A surface Ru atom (bonded to 6 Al and 4 Ru, and to C of the adsorbate; 0.1 Å above the adsorbate-free surface's top heavy atom; one of 2 alike) beside reacted InMe3 (split into CH3In (on Al and Ru) and 2 × CH3 (on Al and Ru)) on bare RuAl(110) (coverage 1.00 per nm²) was studied in PBEsol ΔSCF on r2SCAN+rVV10 geometries (remark: its lab check passed, but had no case like this; other products may be lower), where its Ru 3d5/2 relative binding energy (substrate line set to zero) equals 0.12 eV.
Within rev-vdW-DF2//r2SCAN+rVV10, the reaction HCl(g) → Cl(surface) + 1/2 H2(g) on Cl-covered Ge(100) at 1.6 Cl atoms/nm², starting from the clean p(2×2) buckled-dimer surface (cell area 1.28 nm²) (remark: r2SCAN+rVV10 missed its lab check on metals) is found to have a mean reaction energy between zero coverage and this coverage of -1.16 eV.
gaseous SiF2BrI⁻ (doublet, anion of: bromodifluoroiodosilane) was studied in ωB97X-D3(BJ), where its distance from central Si to ligand F equals 1.621 Å, its r(Si-Br) equals 2.402 Å, its r(Si-I) equals 2.698 Å, its ∠Br–Si–F equals 98 deg, its ∠Br–Si–I equals 156 deg and its θ_F-Si-F equals 103 deg.
Within harmonic transition-state theory on r2SCAN+rVV10//rev-vdW-DF2, the reaction Ru(C2H5)Cp(CO)2* + O* → Ru(CH3CH)Cp(CO)2* + OH* on Ru(0001) precovered with 5.0 O per nm² (A = 1.59 nm²) (remark: the same calculation in rev-vdW-DF2 missed its lab check on clean surfaces' barriers; may be too fast, as any rise to the separated fragments isn't counted) is found to have a base-10 logarithm of the per-site forward rate constant in s⁻¹ at 200 °C and unit coverages of 2.1, a base-10 logarithm of the per-site forward rate constant in s⁻¹ at 300 °C and unit coverages of 3.9 and a base-10 logarithm of the per-site forward rate constant in s⁻¹ at 400 °C and unit coverages of 5.3.
Within HSE06 on r2SCAN geometries, an O atom (neighbours Ga at 1.98 Å (which has 5 O), Zn at 2.01 Å (4 O), In at 2.11 Å (5 O), In at 2.53 Å (6 O); 2.36 Å from the defect) at interstitial H (charge 0; as H on metal; nearest metals Zn at 1.7 Å, Ga at 2.4 Å, In at 2.7 Å, Zn at 2.8 Å and Ga at 2.9 Å) in amorphous InGaZnO4 (remark: a learned potential made the glass; the structure isn't a minimum in HSE06; this form is never the stable one in HSE06) is found to have a s-channel spin population in the atom's projector augmented-wave sphere of 0.008 electrons and a p-electron spin moment of the atom within its PAW sphere of 0.145 electrons.
the gas-phase reaction IrCl(PF3)2 + NH3 → Ir(NH2)(PF3)2 + HCl was studied in PBE0-D3(BJ), where its magnitude of the imaginary vibrational frequency at the first-order saddle point equals 100 cm^-1, its N···H separation in the TS structure for the bond undergoing scission equals 1.774 Å, its Ir···Cl separation in the TS structure for the bond undergoing scission equals 3.334 Å, its interatomic distance between chlorine and hydrogen in the transition state, for the bond that forms equals 1.338 Å and its interatomic distance between iridium and nitrogen in the transition state, for the bond that forms equals 1.953 Å.
a 5-atom Pt cluster on graphene (lowest form found, unreacted with the surface) was studied in GGA-PBEsol (remark: the same calculation in r2SCAN+rVV10 missed its lab check), where its energy released per atom when isolated adatoms aggregate into the cluster (positive if exothermic) equals 1.74 eV, its detachment energy of one atom to an isolated adatom equals 2.58 eV, its formation energy per metal atom (reference: bulk metal) equals 2.56 eV and its energy to split into supported clusters of 3 and 2 atoms equals 3.36 eV.
Within ωB97M-V//ωB97X-D3(BJ), gaseous Si3H8 (name: trisilane) is found to have a Si 3p contribution to the hole orbital after ionisation without geometry relaxation of 80 %, a H 1s contribution to the hole orbital after ionisation without geometry relaxation of 13 %, a proportion of the orbital vacated on vertical ionisation lying outside the occupied shells of the free atoms of 5 % and an RMS radius of the orbital vacated by vertical ionization of 2.1 Å.
Within r2SCAN+rVV10, the reaction NH2* + BuSH → SBu* + NH3 (BuSH = butanethiol) on Si(100)-(2×1), with one NH2 and one H on each dimer, and every NH2 on the same side of the row (1.18 nm² cell) is found to have an interatomic distance across the newly formed Si–S bond in the relaxed product of 2.16 Å.
the reaction of NiCl2 with SiH4 to form Ni(SiH3)Cl and HCl in the gas phase was studied in PBE0-D3(BJ)//ωB97X-D3(BJ) (remark: not checked against measurements), where its H(products) − H(reactants) at 298 K equals 114.5 kJ mol⁻¹.
fluorine substituting for oxygen in amorphous In2O3 (on a fourfold-coordinated O site with In neighbors at 2.05, 2.11, 2.20 and 2.23 Å in the defect-free host) was studied in HSE06 (remark: a learned potential made the glass; not checked against measurements; one site in one model), where its V_O filling energy per ½F2 (charge 0 vacant, +1 occupied, ε_F at the CBM, negative if energy is released) equals -4.79 eV and its V_O filling energy per ½F2 (charge +2 vacant, +1 occupied, ε_F at the CBM, negative if energy is released) equals -4.53 eV.
Within scalar-relativistic MP2, the chromium–zinc neutral-atom pair in isolation (zero of energy at infinitely separated atoms, lowest electronic state obtained) (remark: not checked against measurements; less sure, as one determinant describes the pair poorly) is found to have a V(r = 1.2 Å) of 37.46 eV.
P42/nmc-phase HfO2 whose cation sites are 6.25% Er and whose O sites are 1.56% vacant, the vacancies compensating the dopant (in-plane lattice fixed to the polar phase's (111) plane at +2% biaxial strain, most stable orientation of this phase, one Hf30Er2O63 special quasirandom structure) was studied in LDA (remark: not checked against measurements; the tetragonal cell is distorted, and is tetragonal only on average), where its direction-averaged optical permittivity equals 5.08.
Within GGA-PBEsol, hexagonal Y5Ge3C in P63/mcm (r2SCAN-relaxed structure) is found to have a ballistic-limit conductance per cross-sectional area, current crossing the (0001) plane of 0.435 ×10¹⁵ S/m², a ballistic-limit conductance per cross-sectional area, current crossing the (10-10) plane of 0.165 ×10¹⁵ S/m², a ballistic-limit conductance per cross-sectional area, current crossing the (11-20) plane of 0.165 ×10¹⁵ S/m² and a ballistic-limit conductance per cross-sectional area, current crossing the (10-11) plane of 0.349 ×10¹⁵ S/m².
Within LAK on r2SCAN geometries, a Ga atom (bonded to 4 O; 2.39 Å from the defect) at interstitial H (charge -1; as a hydroxyl; nearest metals Ga at 2.4 Å, Ga at 2.5 Å, Ga at 2.5 Å, Ga at 2.7 Å and In at 3.3 Å) in In-Ga-Zn oxide (amorphous, 1:3:2 metal atomic ratio) (remark: such values missed their lab check; a learned potential made the glass; it may ionize in a larger cell; metals trap two of the electrons, and in HSE06 such forms are almost never as stable as charge +1; the sign means little, as η is near 1) is found to have a ⁷¹Ga NMR quadrupolar coupling parameter C_Q of 15.9 MHz.
an isolated pair of neutral Zr and Rh atoms (lowest electronic state found, classical scattering by the repulsive part of the potential, by centre-of-mass energy) was studied in scalar-relativistic ωB97M-V (remark: not checked against measurements), where its diffusion cross section at 100 eV equals 4.42 Å², its diffusion cross section at 300 eV equals 2.98 Å², its diffusion cross section at 1000 eV equals 1.75 Å² and its diffusion cross section at 3000 eV equals 0.928 Å².
An O vacancy (charge +1; the missing O was bonded to 3 In; nearest metals In at 1.9 Å, In at 2.2 Å, In at 2.9 Å, Zn at 3.1 Å and Zn at 3.2 Å) in amorphous In-Zn oxide (In:Zn = 1:5) was studied in HSE06 (remark: not checked against measurements; a learned potential made the glass; it may ionize in a larger cell), where its relative energy referenced to the average of the two adjacent charge states (if positive, not stable at any Fermi level) equals 0.50 eV.
C replacing one S atom in isolated 1L puckered SnS was studied in r2SCAN+rVV10 (remark: not checked against measurements), where its formation energy when neutral (from graphite and α-S) equals 4.67 eV.
one Ru atom on a free-standing graphene monolayer with a divacancy and 4 substitutional O at its rim was studied in r2SCAN+rVV10 (remark: this method missed its lab check), where its binding energy at the most stable site, relative to the free atom (positive = bound) equals 2.04 eV, its formation energy at the most stable site, referenced to bulk Ru equals 4.64 eV and its most favorable site energy, adatom on the perfect sheet as reference equals -0.60 eV.
Within rev-vdW-DF2, rhombohedral scandium(I) chloride in R-3m (remark: open d shells are described poorly without a U) is found to have a V/N of 23 A^3/atom.
polar o-Hf0.5Zr0.5O2(001) (space group Pca2_1) between NbN(001) electrodes in short circuit (film thickness 8 cation planes, ordered cation arrangement, misfit strain taken up by rock-salt NbN, sharp interfaces, no domain walls, P measured from cubic fluorite) was studied in TASK on r2SCAN+rVV10 geometries (remark: the same calculation in r2SCAN+rVV10 missed its lab check; the electrode is strained by up to 6.6%; includes any change in the interface's bonding), where its n-type Schottky barrier for P away from the electrode relative to P toward it equals 0.89 eV.
An O atom (bonded to 3 Ga; 2.63 Å from the defect) at an O vacancy holding two H (charge +2; as one H on metal and a hydroxyl; the missing O was bonded to 4 Ga; nearest metals Ga at 1.8 Å, Ga at 2.1 Å, Ga at 2.2 Å, Ga at 2.4 Å and Ga at 3.3 Å) in amorphous Ga2O3 was studied in HSE06 on r2SCAN geometries (remark: such values missed their lab check; a learned potential made the glass), where its ¹⁷O quadrupole coupling constant (C_Q) equals 6.32 MHz.
Within ωB97X-D3(BJ), gaseous MoCl2(OMe) (name: dichloro(methoxo)molybdenum) is found to have a distance from central Mo to ligand Cl of 2.268 Å, a r(Mo-O) of 1.841 Å, a θ_Cl-Mo-Cl of 123 deg, a narrowest Cl–Mo–O angle of 118 deg and a largest chlorine–molybdenum–oxygen bond angle of 119 deg.
Interstitial Pt in B-Ta2O5 in C2/c (with the pure elements as reservoirs) was studied in HSE06 (remark: a lower state may be missing; a hybrid suits this metal reservoir poorly; not checked against measurements), where its formation energy ΔE_f with the Fermi level at the center of the bandgap equals 1.92 eV, its equilibrium charge state for a mid-gap Fermi level equals 4 e, its E_f(q = +5, E_F = E_VBM) equals -7.99 eV, its E_f(q = +4, E_F = E_VBM) equals -7.60 eV, its E_f(q = +2, E_F = E_VBM) equals -2.35 eV and its E_f(q = 0, E_F = E_VBM) equals 3.44 eV.
Within one-shot HSE06 on r2SCAN+rVV10 orbitals and geometries, a suspended 8-cation-layer-thick TiO2 membrane cut parallel to the (100) plane of anatase (I41/amd) (2×1 cell, with 4 × (O replaced by 2 F) on each face per 72 Å² cell) (remark: not checked against measurements; the k-mesh can miss a band edge) is found to have an ionisation energy (mean of both faces) of 10.40 eV.
A palladium-for-gallium substitution (PdGa) in wurtzite gallium mononitride in P63mc (ground-state configuration in each charge state) was studied in DD-r2SCAN (remark: not checked against measurements), where its minimum principal component of the elastic dipole tensor for q = 0 (positive = expansive) equals 7.0 eV, its P_2 (q = 0), elastic dipole tensor eigenvalue with P_1 ≤ P_2 ≤ P_3 (positive for expansion) equals 7.0 eV and its largest principal value of the elastic dipole tensor in charge state 0 (positive for lattice expansion) equals 7.2 eV.
Within r²SCAN, Ag segregant at the coincidence interface between Cu(111) and β-Si3N4(0001) (on the most strongly compressed Cu site, 0.50 nm²/solute, 9:1 matched surface cells, rotated 0°, Si3N4 strained by -0.3%/-0.3%) (remark: not checked against measurements; an idealized interface, with no sites tried inside the Si3N4) is found to have an energy change on moving the solute from a substitutional site in bulk Cu to the segregation site of 0.02 eV.
oxygen vacancy in TiN(001)/m-HfO2(010)/TiN(001) stack with oxygen content raised by 3.7 atoms per nm² (site in the monoclinic-phase HfO2 film with 4 Hf bonds, 7.0 Å from the electrode's outermost plane at interface 2, 9.4×10¹³ cm⁻²) was studied in LAK (remark: one site in one model; the defect moves or rebonds away from this site; includes another atom's leaving its site; only metastable here), where its number of electrons donated to the metal gate by the defect, Bader partitioning equals 1.13.
Within r2SCAN+rVV10, the reaction Si-N + H2O → Si-OH + H-N of one molecule with one Si-N bond in a-Si2N2O (single reaction site picked for a low TS: breaking bond 1.88 Å, first shell of attacked Si 4 N, first shell of leaving N 3 Si, angles to the bond at leaving atom 89° and 156°) (remark: barely checked against measurements; a learned potential made the glass; other bonds change too; probably about 0.2 eV too low, to judge by coupled cluster on molecules) is found to have a transition-state energy relative to the gas-phase molecule and pristine glass of 0.03 eV and a barrier height from the molecule's lowest-energy configuration adjacent to the bond of 0.11 eV.
Within r²SCAN, an O atom (bonded to 1 In and 2 Ga; to 2 In and 2 Ga without the defect; 3.89 Å from the defect) at an O vacancy (charge +2; the missing O was bonded to 1 In and 3 Ga; nearest metals In at 2.0 Å, Ga at 2.2 Å, Ga at 2.4 Å, Ga at 2.8 Å and Ga at 3.3 Å) in amorphous In-Ga oxide (In:Ga = 1:5) (remark: not checked against measurements; a learned potential made the glass; includes a lasting rearrangement of the glass; without the cell's charged background, about 0.2 eV higher per unit of positive charge; with the core hole its sign may differ) is found to have an initial-state oxygen 1s core-electron binding energy minus its mean value in the film without defects of 0.72 eV and an O 1s binding energy shift without final-state effects, relative to the same atom in the absence of the defect of 0.54 eV.
a rutile TiO2/SnO2 (100) superlattice (2 and 1 cation planes in turn, stress-free, space group Pnn2, the ideal rutile cell's axes) was studied in GGA-PBEsol (remark: not checked against measurements; the rutile cell can't hold a distortion that may lower it; functionals disagree on how polar it is; undoped rutile TiO2 comes out much too soft), where its mean polar off-centring of titanium along the a axis equals 0.000 Å, its average Ti polar off-centering along b equals 0.000 Å and its mean Ti polar displacement ⟨u_c⟩ equals 0.122 Å.
An N atom (bonded to 2 C and Ti) of intact adsorbed Ti(NMe2)4 on bare CoSi2(111), ending in a Si-Co-Si trilayer (coverage 0.91 per nm²) was studied in PBEsol ΔSCF on r2SCAN+rVV10 geometries (remark: not checked against measurements; the hole is probably overscreened in this small cell), where its Fermi-referenced N 1s BE plus the adsorbate-free surface's work function, minus the 1s BE of nitrogen bonded to 2 C and Ti in gas-phase TDMAT equals 0.43 eV.